DFT results

Task: estimate the MGGAC result for Y₄Rh₃Bi₈ (P4̄m2).
Answer: density of states within about 0.4 eV of the Fermi level 0.598 states/eV per atom

Task: estimate the GGA-PBEsol result for P substituting for O (site 7 of 7) in CsHS2O7 (P-1) (1 in 28) (remark: doubtful).
Answer: computed widest gap near the Fermi level 2.680 eV

Q: What does HSE give for the (100) surface of Cs₂IrClBr₅ (I4mm) (14.7 Å thick)?
A: The net moment is 0.11 μB per atom.

Task: estimate the optPBE-vdW result for a neutral vacant hafnium site in HfTa₃C₂ (P6₃/mmc) (pure-element reservoirs, 48-atom supercell) (remark: doubtful: it includes the strain energy of another functional's geometry).
Answer: defect formation energy 2.71 eV

Task: estimate the HSE result for the (112̄0) surface of HCoOCl (P6₃mc) (4.9 Å thick).
Answer: computed band gap 3.89 eV

Task: estimate the HSE result for lead incorporated on the tin sublattice in MgGa₂SnN₄ (I4̄2m) (1/4 substitution) (remark: doubtful: it includes the strain energy of another functional's geometry).
Answer: substitution energy 2.08 eV

Q: What does GGA-PBEsol give for the (112̄0) surface of Ti₄AuZnC₂ (P6̄m2) (4.5 Å thick)?
A: The density of states within about 0.2 eV of the Fermi level is 0.840 states/eV per atom.

Q: What does PBEsol+SOC give for HoIn3 (Pm-3m)?
A: The net moment is 0.85 μB per atom.

Q: What does HSE give for HfTa₂Nb₂ (R3̄m) (remark: doubtful: it includes the strain energy of another functional's geometry)?
A: The energy of formation is 0.06 eV per atom.

Task: estimate the r²SCAN result for manganese incorporated on the vanadium sublattice in HfTi₃VN₅ (R3m) (1/4 substitution) (remark: doubtful: the cells may be in different spin or electronic states, so their differences needn't come from the stated change).
Answer: substitution energy 0.68 eV

Q: What does HSE give for Sn3SiS6 (R3) (remark: doubtful: it includes the strain energy of another functional's geometry)?
A: The energy of formation is -0.32 eV per atom.

Q: What does HSE give for the (101̄1) surface of MgNi₂In₄ (R3̄m) (7.4 Å thick)?
A: The computed band gap is 0.00 eV.